Computed values

With collision-limit rate theory on PW6B95-D3(BJ)//ωB97X-D3(BJ), we obtain for the homogeneous gas-phase protolytic reaction between HfH2I2 and H2 producing HfH3I and HI (remark: the same calculation in ωB97M-V missed its lab check on rates; no saddle was found, and the real rate may be far lower) a log10 of the upper-bound bimolecular rate constant in cm³/(molecule·s) at 100 °C (high-pressure limit) of -35.5, a log10 of the upper-bound bimolecular rate constant in cm³/(molecule·s) at 200 °C (high-pressure limit) of -29.7, a log10 of the upper-bound bimolecular rate constant in cm³/(molecule·s) at 300 °C (high-pressure limit) of -25.9 and a log10 of the upper-bound bimolecular rate constant in cm³/(molecule·s) at 400 °C (high-pressure limit) of -23.3.

With r2SCAN+rVV10, we obtain for the removal of one surface atom as SiBr2(g) on initially bare Si(111), with adatoms and rest atoms (2×2), after adsorbing 3.9 HBr per nm² (1.53 nm² cell) (remark: not checked against measurements; a rebuilt layer, which a real surface needn't reach; an upper bound) an energy required for removal at the least strongly held site found, any ligands being taken from the surface of 4.14 eV.